First-principles data

When the aqueous conversion of [Zr(C4H4O4)(OH)2(H2O)2] (distorted octahedral, singlet, ligand bound by 2 carboxyl O) to [Zr(C4H5O4)(OH)3(H2O)2] (octahedral, singlet, ligand bound by 1 carboxyl O, protonated at carboxyl O) (balanced by liquid water; ligand, in any protonation state: succinate) is calculated with PBE0-D3(BJ)/SMD//B3LYP-D4 with no outer waters (remark: not checked against measurements), the ΔG°(25 °C) is -1.5 kJ/mol. We ran PBEsol ΔSCF on r²SCAN geometries on a complex of C-site F and Si-site Ge in 4H-SiC (4H polytype, charge +1, on the C site with 4 Si at 1.89 Å and the Si site with 4 C at 1.89 to 1.90 Å, atom: Ge with 3 C at 1.95 to 2.05 Å, part of the defect) (remark: such values missed their lab check) and found that its Ge 2p core-level binding energy shift relative to substitutional Ge on the Si site in charge state 0 is -0.08 eV. We ran r²SCAN on an O atom (bonded to 1 In, 1 Ga and 2 Zn; 3.21 Å from the defect) at an O vacancy with one H 2.2 Å away (charge -1; as H on metal; the missing O was bonded to 2 In and 2 Ga; the metals nearest to the vacant site are In at 1.5 Å, Zn at 1.7 Å, In at 2.3 Å, Ga at 2.8 Å and Ga at 3.7 Å) in amorphous InGaZnO_x (In/Ga/Zn molar ratio 4/2/3) (remark: not checked against measurements; a learned potential made the glass; metals trap two of the electrons, and in HSE06 such forms are almost never as stable as charge +1; without the cell's charged background, about 0.2 eV higher per unit of positive charge; with the core hole its sign may differ) and found that its initial-state ΔBE(O 1s) vs. the O mean in the defect-free film is 0.64 eV and its initial-state O 1s core-level shift (CLS) from the same atom's binding energy in the pristine structure is 0.18 eV. We ran r²SCAN+rVV10 on acetic acid adsorbed on clean Ag(111) (intact molecule, surface coverage 0.87 nm^-2) and found that its E_def(surface) is 0.01 eV, its adsorbate deformation energy is 0.03 eV, its interaction energy of the deformed adsorbate and surface is -0.57 eV and its change in nonlocal dispersion energy on adsorption is -0.23 eV. We ran r²SCAN+rVV10 on rescaled rev-vdW-DF2 geometries on a single H dopant replacing a host atom 4.5 Å under the Ti(0001) surface (vacancy formation included, H at the side of the vacancy) (remark: the same calculation in rev-vdW-DF2 missed its lab check on pure metals; magnetic, but relaxed without spin) and found that its E_f(H_Ti) with μ_H = ½ E(H2, g) and μ_Ti from bulk Ti is 1.48 eV. We ran rev-vdW-DF2 on the band of the O-H stretch of OH bonded to Si (one mode per cell) at the reacting site after the step O-HfI3* + H → O-HfI2* + HI (earlier: HfI4 binds at O-H and loses I as HI) on Q³ α-cristobalite SiO2(101) surface (4.9 SiOH nm⁻²) (cell area 1.6 nm²) (remark: the product may have lower forms) and found that its mean length of the bonds involved in the stretch is 0.972 Å. When an O atom (neighbours Ga at 1.87 Å (which has 5 O), Zn at 1.93 Å (5 O), In at 2.09 Å (5 O)) in amorphous In-Ga-Zn oxide (In:Ga:Zn = 3:2:1) (defect-free, quenched sample 6, 1 eV broadening, energy scale calibrated to ZnO's measured peak) is calculated with r²SCAN with a full core hole (remark: not checked against measurements; a learned potential made the glass), the peak absorption cross section at the oxygen K edge (1st peak out of 3) is 0.96 Mb, the oxygen K-edge photoabsorption cross section at peak 2 of 3 is 0.89 Mb and the σ_peak (O K-edge XAS, peak 3 of 3) is 0.43 Mb. We ran harmonic transition-state theory on r²SCAN+rVV10//rev-vdW-DF2 on MoO2Br2(ads) → MoO2Br(ads) + Br(ads) on Mo3Si(110) (Si termination, Si precoverage 8.9 nm⁻²) (surface cell area 1.35 nm²) (remark: the same calculation in rev-vdW-DF2 missed its lab check on clean surfaces' barriers; may be too fast, as any rise to the separated fragments isn't counted) and found that its log10 of the rate constant of the forward reaction in s⁻¹ at 200 °C is 10.0, its log10 of the rate constant of the forward reaction in s⁻¹ at 300 °C is 10.5, its log10 of the rate constant of the forward reaction in s⁻¹ at 400 °C is 10.8 and its log10 γ at 300 °C, γ = reaction probability per gas-surface collision is 0.0. We ran HSE06 (relaxed in HSE06) on V_O in a-Ga-Zn-O (Ga:Zn = 1:2) (remark: a learned potential made the glass; not checked against measurements; the RPA puts such levels lower in energy) and found that its standard deviation of the (+2/0) charge transition level over sites is 0.29 eV. When a Zn atom (neighbours O at 2.00, 2.02 and 2.03 Å; H at 1.64 Å; nearest metal Zn at 2.86 Å; 1.64 Å from the defect) at interstitial H (charge -1; as H on metal; nearest metals Zn at 1.6 Å, Zn at 1.8 Å, Zn at 2.7 Å, Zn at 3.0 Å and Ga at 3.1 Å) in amorphous InGaZnO_x (In/Ga/Zn molar ratio 1/1/4) is calculated with LAK ΔSCF on r²SCAN geometries (remark: not checked against measurements; a learned potential made the glass; usually not the lowest form at this charge; without the cell's charged background, about 0.2 eV higher per unit of positive charge), the Zn 2p core-level shift (CLS) from the mean Zn binding energy in the pristine film is -0.10 eV. When an isolated 1.1 nm thick (100) slab of CuAl2 (I4/mcm) (11 atomic layers, Al termination on both faces, as-cut d_12 = 1.09 Å to the subsurface Al layer, ordered H overlayer on the top face, coverage 3.5 atoms nm⁻², T = 300 K, I ∥ [001]) is calculated with r²SCAN (remark: not checked against measurements; partly reconstructed from the ideal cut), the ballistic-limit G/W is 11.3 G₀/nm, the area-normalized ballistic conductance is 0.796 ×10¹⁵ S/m², the per-area ballistic conductance ratio (G/A)/(G/A)_bulk is 0.714, the electrical conductivity normalized to the bulk value for the same constant relaxation time is 0.543 and the G_bal/G_bal,clean along the same crystal direction is 0.849. We ran harmonic transition-state theory on r²SCAN+rVV10//rev-vdW-DF2 on H atom transfer from adsorbed SiH2I2 to the Si-terminated NbSi2(10-12) surface, leaving SiHI2* (remark: the same calculation in rev-vdW-DF2 missed its lab check on barriers; the barrier may be far too high, as the top wasn't joined to the reactant; it probably has a faster way to split; no saddle, as the path falls straight to the products; further bonds break past the saddle) and found that its base-10 logarithm of the per-site reverse rate constant in s⁻¹ at 300 °C and unit coverages is 7.7.